Calculated properties

CdI2-type HfSe₂ by PBE+D3(BJ) (remark: doubtful: the gap is so narrow that the bands may be inverted) -> electron effective mass 0.40 m_0
Al₄CoRh₂Ru (P4mm), -0.75% equibiaxial strain in (001) by WC -> density of electronic states g(E) within roughly 0.2 eV on either side of the Fermi level 0.293 states/eV per atom
LuYSe₂F₂ (R3̄m), -1.6% equibiaxial strain in (0001) by HSE06@PBE -> computed E_gap 2.6 eV
Ti2Ni2AlP (R3m) by PET-OMat-S (machine-learned potential) -> lowest zone-center optical phonon frequency (negative if imaginary) 144.3 cm^-1